Calculated properties

Within LDA, Mn1 Ni2 Pd1 (P4mm) is found to have a net magnetic moment of 1.32 μB per atom.

Within rev-vdW-DF2, Mo1 Se8 Ta1 Ti2 (Pmm2) (+2.4% biaxial strain parallel to (010), zero out-of-plane strain) is found to have a theoretical band gap of 0.00 eV.

Within PBE, a sheet of GeSe (+3% biaxial strain in its plane) is found to have an ionization potential of 4.94 eV.

Ag5 Cd3 (Pm) was studied in PBEsol, where its density equals 10.23 g/cm³, its mean distance to the nearest neighbour equals 2.864 Å, its lattice constant a equals 6.855 Å, its lattice constant b equals 2.985 Å, its lattice constant c equals 6.961 Å and its β of the conventional cell equals 92.14 °.

Within PBEsol, Nb4VN5 (P-6m2) (+2% biaxial strain in the (0001) plane) is found to have a density of states within about 0.2 eV of the Fermi level of 0.162 states/eV per atom, an energy relative to the unstrained cell of 18.21 meV/atom and a mean in-plane stress, positive in tension of 14.08 GPa.

Mg4 S1 Se1 Te2 (Pm) was studied in PET-OMat-S+D3(BJ) (machine-learned potential) (remark: without LO-TO splitting), where its highest zone-center phonon frequency equals 342 cm⁻¹.

CaHfAg2Sn4 (P4/mmm) (-1.5% uniaxial strain along [110], other dimensions held) was studied in PBE, where its density of states within about 0.2 eV of the Fermi level equals 0.412 states/eV per atom, its energy relative to the unstrained cell equals 1.889 meV/atom and its uniaxial stress, positive in tension equals -1.730 GPa.

Within r²SCAN, C2 Hf1 Ta1 (Cm) (biaxial ε∥ = -1%, (001) plane) is found to have a longest distance from Hf to its first shell of neighbours of 2.302 Å and a strain normal to the (001) plane of 0.485 %.

Cr1 Nb1 (R-3m) was studied in PBEsol, where its volume equals 14.9 Å³ per atom.

Within SCAN, Hf1 Ni2 Sn2 Zr1 (R3m) is found to have a theoretical smallest direct gap of 1.076 eV.

Within PBEsol, Co3 Ge2 (P-6m2) (-1.5% uniaxial deformation along [0001]) is found to have a volume of 12.4 Å³ per atom.

Within r²SCAN, C3 Mo1 W2 (P-6m2) (+1% uniaxial deformation along [11-20]) is found to have a lattice constant c of 8.492 Å, a density of 13.18 g/cm³, a mean distance to the nearest neighbour of 2.198 Å, a shortest distance from Mo to its first shell of neighbours of 2.198 Å, a longest distance from Mo to its first shell of neighbours of 2.206 Å and a mean transverse strain of -0.209 %.